Computed values

## ordered Hf0.5Zr0.5O2 [Pmmn], +1.6% (001) biaxial strain, out-of-plane dimension fixed
LDA results
energy difference ΔE with respect to the unstrained lattice: 10.31 meV atom⁻¹
average in-plane stress (tensile positive): 9.888 GPa

## ordered Sn0.25Si0.75 [R3m], +3% axial strain in the [0001] direction
SCAN results
energy difference ΔE with respect to the unstrained lattice: 10.06 meV atom⁻¹
σ_uniaxial (tensile > 0): 4.594 GPa

## dicobalt germanide [Pnma], -0.75% axial strain in the [100] direction
PET-OMat-S (machine-learned potential) results
energy difference ΔE with respect to the unstrained lattice: 0.446 meV atom⁻¹
σ_uniaxial (tensile > 0): -1.658 GPa

## GeSiO4 [Cmmm], +2.4% biaxial strain in the (001) plane, other dimensions held
PET-OMAD-S (machine-learned potential) results
energy difference ΔE with respect to the unstrained lattice: 14.95 meV atom⁻¹
average in-plane stress (tensile positive): 10.67 GPa

## Mn6In2CN [P4/mmm], -1.5% (001) biaxial strain, out-of-plane dimension fixed
PET-OMat-S (machine-learned potential) results
energy difference ΔE with respect to the unstrained lattice: 3.426 meV atom⁻¹
average in-plane stress (tensile positive): -3.444 GPa

## Ag3Cu3Al2 [R-3m], -3.6% (0001) biaxial strain, out-of-plane dimension fixed
GGA-PBEsol results
remark: doubtful
energy difference ΔE with respect to the unstrained lattice: 40.93 meV atom⁻¹

## yttrium oxyorthogermanate [C2/c], +1.6% (001) biaxial strain, out-of-plane dimension fixed
GGA-PBE results
energy difference ΔE with respect to the unstrained lattice: 5.443 meV atom⁻¹
average in-plane stress (tensile positive): 3.990 GPa

## ordered Si0.5Sn0.5 [R-3m], +2% (11-20) biaxial strain, out-of-plane dimension fixed
GGA-PBEsol results
energy difference ΔE with respect to the unstrained lattice: 9.569 meV atom⁻¹
average in-plane stress (tensile positive): 2.737 GPa

## wurtzite magnesium telluride, +1.6% axial strain in the [0001] direction
MACE-MPA-0 (machine-learned potential) results
energy difference ΔE with respect to the unstrained lattice: 1.410 meV atom⁻¹
σ_uniaxial (tensile > 0): 0.828 GPa

## trigonal K1.5Na0.5SeO4, -3% axial strain in the [1-100] direction
r²SCAN results
energy difference ΔE with respect to the unstrained lattice: 2.605 meV atom⁻¹
σ_uniaxial (tensile > 0): -1.795 GPa

## SnSi5 [P21/m], +1% biaxial strain in the (001) plane
GGA-PBEsol results
energy difference ΔE with respect to the unstrained lattice: 2.464 meV atom⁻¹
average in-plane stress (tensile positive): 1.765 GPa

## V3Sb2Se3 [P-62m], +2.4% axial strain in the [0001] direction
PET-OMat-S (machine-learned potential) results
energy difference ΔE with respect to the unstrained lattice: 2.576 meV atom⁻¹
σ_uniaxial (tensile > 0): 1.717 GPa

## wurtzite gallium(III) arsenide [P6_3mc], +0.75% axial strain in the [0001] direction
MACE-MPA-0+D3(BJ) (machine-learned potential) results
energy difference ΔE with respect to the unstrained lattice: 0.568 meV atom⁻¹
σ_uniaxial (tensile > 0): 1.049 GPa

## PdNi [P-6m2], +0.75% (10-10) biaxial strain
MEAM (force field) results
energy difference ΔE with respect to the unstrained lattice: 1.302 meV atom⁻¹
average in-plane stress (tensile positive): 2.081 GPa

## BiNbTe4 [Imma], +1% (010) biaxial strain, out-of-plane dimension fixed
optB88-vdW results
energy difference ΔE with respect to the unstrained lattice: 1.354 meV atom⁻¹
average in-plane stress (tensile positive): 0.602 GPa

## zinc blende tin carbide, uniaxially strained by +1.6% along [110], zero transverse strain
BLYP results
energy difference ΔE with respect to the unstrained lattice: 2.915 meV atom⁻¹
σ_uniaxial (tensile > 0): 3.181 GPa